First-principles data

monoclinic Cd2Si2As3P (No. 5) by HSE06 → HSE06 lattice thermal conductivity in the a direction at 300 K from the phonon BTE 8.43 W/m·K, lattice thermal conductivity along the b axis at 300 K from the Boltzmann transport equation with HSE06 9.10 W/m·K, lattice part of the thermal conductivity parallel to c at 300 K (Boltzmann transport theory, HSE06 hybrid DFT) 9.80 W/m·K, mean free path above which phonons carry half of the heat at 300 K (Boltzmann transport, HSE06) 320.9 nm, directionally averaged lattice thermal conductivity κ_L of the isotopically pure crystal at 300 K from the HSE06 phonon BTE 9.32 W/m·K, proportion of heat-carrying phonon scattering due to 4-phonon interactions at 300 K (Peierls-Boltzmann equation, HSE06 hybrid functional) 13.2 %
tetragonal CdIn2SnP4 (No. 121) by r²SCAN+rVV10 → mean atomic volume 25.4 Å³ per atom
Mg2Ge3O8 (C2/m) by r²SCAN+rVV10 → magnetic moment 0.00 μB/atom
monoclinic Ca2CuGe2 (No. 12) by r2SCAN → ΔE_f -0.61 eV/atom